amorphous In-Ga-Zn oxide (In:Ga:Zn = 3:2:1), O atom (bonded to 3 In and 1 Ga at 2.11 to 2.22 Å), defect-free, quenched sample 3 / HSE06 on r2SCAN geometries (remark: such values missed their lab check; a learned potential made the glass) / C_Q(¹⁷O): 2.09 MHz
amorphous oxide of Ga and Zn in the atomic ratio 5:1, O atom (bonded to 3 Ga; 3.04 Å from the defect) at an O vacancy (charge 0; the missing O was bonded to 3 Ga; nearest metals Ga at 1.4 Å, Ga at 1.6 Å, Ga at 2.6 Å, Ga at 3.3 Å and Ga at 3.3 Å) / r2SCAN (remark: such values missed their lab check; a learned potential made the glass; includes a lasting rearrangement of the glass) / C_Q(¹⁷O): 5.86 MHz / electric field gradient asymmetry parameter: 0.63
amorphous oxide of Ga and Zn in the atomic ratio 1:1, O atom (bonded to 1 Ga and 2 Zn; 3.06 Å from the defect) at interstitial H (charge -1; as H on metal; nearest metals Zn at 1.6 Å, Zn at 1.8 Å, Ga at 2.8 Å, Zn at 2.9 Å and Zn at 2.9 Å) / LAK on r2SCAN geometries (remark: such values missed their lab check; a learned potential made the glass; usually not the lowest form at this charge) / C_Q(¹⁷O): 4.13 MHz
amorphous In-Ga oxide (In:Ga = 1:2), O atom (bonded to 2 In and 1 Ga; 2.97 Å from the defect) at interstitial H (charge -1; as H on metal; nearest metals Ga at 1.7 Å, In at 2.1 Å, Ga at 2.5 Å, Ga at 3.1 Å and Ga at 3.4 Å) / HSE06 on r2SCAN geometries (remark: such values missed their lab check; a learned potential made the glass; usually not the lowest form at this charge) / C_Q(¹⁷O): 5.89 MHz
a-InGaZnO (In:Ga:Zn = 5:1:6), O atom (bonded to 3 In; 2.62 Å from the defect) at interstitial H (charge -1; as H on metal; nearest metals In at 1.8 Å, In at 1.9 Å, In at 2.8 Å, Ga at 3.1 Å and In at 3.5 Å) / r2SCAN (remark: such values missed their lab check; a learned potential made the glass; usually not the lowest form at this charge; includes a lasting rearrangement of the glass) / C_Q(¹⁷O): 3.94 MHz / electric field gradient asymmetry parameter: 0.20
non-crystalline Ga2O3, O atom (bonded to 3 Ga; 1.69 Å from the defect) at interstitial H (charge -1; as a hydroxyl; nearest metals Ga at 2.4 Å, Ga at 2.5 Å, Ga at 2.7 Å, Ga at 2.7 Å and Ga at 2.8 Å) / r2SCAN (remark: such values missed their lab check; a learned potential made the glass; metals trap two of the electrons) / C_Q(¹⁷O): 3.85 MHz / electric field gradient asymmetry parameter: 0.43
amorphous oxide of In and Ga in the atomic ratio 2:1, O atom (bonded to 3 In and 1 Ga; 3.90 Å from the defect) at an O vacancy (charge +2; the missing O was bonded to 2 In and 1 Ga; nearest metals Ga at 2.0 Å, In at 2.2 Å, In at 2.6 Å, In at 3.0 Å and Ga at 3.4 Å) / r2SCAN (remark: such values missed their lab check; a learned potential made the glass) / C_Q(¹⁷O): -2.45 MHz / electric field gradient asymmetry parameter: 0.52
a-InGaZnO (In:Ga:Zn = 1:3:2), O atom (bonded to 1 In and 2 Ga; 3.77 Å from the defect) at an O vacancy holding one H (charge -1; as H on metal; the missing O was bonded to 2 Ga and 1 Zn; nearest metals Ga at 1.5 Å, Ga at 1.6 Å, Zn at 2.0 Å, Ga at 3.5 Å and Zn at 3.5 Å) / LAK on r2SCAN geometries (remark: such values missed their lab check; a learned potential made the glass; metals trap two of the electrons, and in HSE06 such forms are almost never as stable as charge +1) / C_Q(¹⁷O): 4.76 MHz
amorphous In-Ga oxide (In:Ga = 1:5), O atom (bonded to 3 Ga; 2.56 Å from the defect) at an O vacancy holding one H (charge -1; as H on metal; the missing O was bonded to 3 Ga; nearest metals Ga at 1.8 Å, Ga at 1.8 Å, Ga at 2.0 Å, Ga at 3.3 Å and Ga at 3.6 Å) / LAK on r2SCAN geometries (remark: such values missed their lab check; a learned potential made the glass; metals trap two of the electrons, and in HSE06 such forms are almost never as stable as charge +1) / C_Q(¹⁷O): 5.48 MHz
amorphous oxide of In and Zn in the atomic ratio 2:1, O atom (bonded to 3 In and 1 Zn; 2.26 Å from the defect) at interstitial H (charge -1; as a hydroxyl; nearest metals Zn at 2.4 Å, Zn at 2.5 Å, Zn at 2.5 Å, Zn at 2.6 Å and In at 3.0 Å) / r2SCAN (remark: such values missed their lab check; a learned potential made the glass; it may ionize in a larger cell; metals trap two of the electrons, and in HSE06 such forms are almost never as stable as charge +1) / C_Q(¹⁷O): 4.69 MHz / electric field gradient asymmetry parameter: 0.67
amorphous InGaZnO4 of low density (5.53 g/cm³), O atom (bonded to 3 In and 1 Zn; 3.21 Å from the defect) at an O vacancy with one H 3.2 Å away (charge -1; as H on metal; the missing O was bonded to 3 In and 1 Ga; the metals nearest to the vacant site are Zn at 1.4 Å, In at 1.8 Å, In at 2.3 Å, Ga at 3.0 Å and Ga at 3.5 Å) / LAK on r2SCAN geometries (remark: such values missed their lab check; a learned potential made the glass; metals trap two of the electrons, and in HSE06 such forms are almost never as stable as charge +1; includes a lasting rearrangement of the glass) / C_Q(¹⁷O): -1.64 MHz
a-InGaZnO (In:Ga:Zn = 1:4:1), O atom (bonded to 1 In and 2 Ga; 3.95 Å from the defect) at interstitial H (charge +1; as a hydroxyl; nearest metals Ga at 2.3 Å, Zn at 2.3 Å, Ga at 2.4 Å, Ga at 2.5 Å and In at 2.8 Å) / LAK on r2SCAN geometries (remark: such values missed their lab check; a learned potential made the glass) / C_Q(¹⁷O): 4.87 MHz
amorphous Ga-Zn oxide (Ga:Zn = 1:2), O atom (bonded to 1 Ga and 3 Zn; 2.98 Å from the defect) at an O vacancy (charge 0; the missing O was bonded to 1 Ga and 3 Zn; nearest metals Zn at 1.7 Å, Zn at 1.8 Å, Zn at 1.9 Å, Ga at 3.0 Å and Zn at 3.2 Å) / LAK on r2SCAN geometries (remark: such values missed their lab check; a learned potential made the glass; includes a lasting rearrangement of the glass) / C_Q(¹⁷O): -3.33 MHz
amorphous oxide of In and Zn in the atomic ratio 5:1, O atom (bonded to 4 In at 2.15 to 2.48 Å), pristine, quenched model 5 / r2SCAN (remark: such values missed their lab check; a learned potential made the glass; the sign means little, as η is near 1) / C_Q(¹⁷O): 1.69 MHz / electric field gradient asymmetry parameter: 0.94
amorphous In-Ga-Zn oxide (In:Ga:Zn = 2:3:1), O atom (bonded to 2 Ga and 1 Zn; 1.84 Å from the defect) at interstitial H (charge -1; as a hydroxyl; nearest metals Zn at 2.3 Å, Ga at 2.5 Å, In at 2.7 Å, In at 3.0 Å and Ga at 3.1 Å) / r2SCAN (remark: such values missed their lab check; a learned potential made the glass; it may ionize in a larger cell; metals trap two of the electrons, and in HSE06 such forms are almost never as stable as charge +1; includes a lasting rearrangement of the glass) / C_Q(¹⁷O): -5.03 MHz / electric field gradient asymmetry parameter: 0.73
a-InGaZnO (In:Ga:Zn = 2:1:2), O atom (bonded to 3 In and 1 Zn; 2.47 Å from the defect) at interstitial H (charge -1; as a hydroxyl; nearest metals In at 2.6 Å, In at 2.6 Å, Zn at 2.8 Å, In at 2.9 Å and Zn at 3.1 Å) / LAK on r2SCAN geometries (remark: such values missed their lab check; a learned potential made the glass; it may ionize in a larger cell; metals trap two of the electrons, and in HSE06 such forms are almost never as stable as charge +1) / C_Q(¹⁷O): 2.40 MHz